Computed values

## zincblende Si0.5Ge0.5
revPBE results
incompressibility: 75 GPa